* WMo3S3Se5 in P3m1, -2.4% biaxial strain in the (0001) plane: PBE+D3(BJ) ε_zz (z normal to the (0001) plane) 0.936 %
* Al4OsRu in C2/m, monoclinic, shear strain of +2.4% between the [010] and [100] directions: PET-MAD-S 1.6 (machine-learned potential) (remark: without LO-TO splitting) ω_max(Γ) 459 cm^-1